Computed values

Compound & Space group & System & Method & Remark & Result \\
\hline
hexagonal Ru2ZrBa3O9 & P6_3/mmc & W replacing Ru, substituted fraction x = 1/4 & BEEF-vdW & doubtful: it includes the strain energy of another functional's geometry & substitution energy -4.15 eV \\
Y2Sc5InN8 & R3m & neutral N vacancy (site 6 of 8), 48-atom cell, from the pure elements & HSE06 & doubtful: it includes the strain energy of another functional's geometry & defect formation energy 2.19 eV \\
AlSCl & - & neutral vacancy on the Al sublattice in a sheet, simulation box of 36 atoms & LDA & doubtful & electron affinity 7.18 eV \\
hexagonal Co6SiGe2 & P-62m & Al replacing Ge, substituted fraction x = 1/6 & r²SCAN+rVV10 & doubtful & net spin moment of the cell 22.17 μB \\